Computed values

HISS run on monoclinic HfO2 in P2_1/c, N_i defect, net spin 1 μB at charge +2 and 0 μB at charge +1 (remark: such values missed their lab check) finished: free-to-bound emission linewidth at 0 K (electron capture in charge state +2) = 0.46 eV